DFT results

compound & system & theory & remark & ⁶⁷Zn NQCC (C_Q) [MHz] \\
\hline
amorphous InGaZnO4 (cooled at 3 K/ps) & Zn atom (bonded to 4 O at 1.93 to 2.05 Å), defect-free, quenched sample 3 & r2SCAN with semicore states & such values missed their lab check; a learned potential made the glass & 29.8 \\